Calculated properties

[mBEEF] In4P3Sb (Pmm2) (remark: doubtful: it includes the strain energy of another functional's geometry): E_form = -0.25 eV atom⁻¹
[LAK] Ta4InC2P (P-6m2): E_form = -0.60 eV atom⁻¹
[LAK] CuIrRuNb (Pmmm) (remark: doubtful: it includes the strain energy of another functional's geometry): E_form = -0.24 eV atom⁻¹
[DFT-HSE06] Cd2Ba2As2O (I4/mmm): E_form = -1.05 eV atom⁻¹
[r2SCAN+D4+SOC] La6As2Se3S (C2) (remark: doubtful: it includes the strain energy of another functional's geometry): E_form = -2.21 eV atom⁻¹
[DFT-r2SCAN] TlAlP2 (I-42d): E_form = -0.30 eV atom⁻¹
[DFT-PBEsol] In3Ga3AlAs7 (R3m): E_form = -0.25 eV atom⁻¹
[PET-OMat-S (machine-learned potential)] In6NPSb4 (Pmm2): E_form = 0.00 eV atom⁻¹